formula & symmetry & theory & net magnetic moment [μB per atom] \\
\hline
Mn$_3$FeCu$_3$O$_8$ & #2 & r2SCAN meta-GGA & 0.01 \\